Simulation summary

r²SCAN+rVV10 run on Ru (0001) on top of MgAu (110), coincidence cell 2 finished: W_sep = 3.05 J/m^2, shortest distance across the interface = 2.63 angstrom, contact potential = 0.964 eV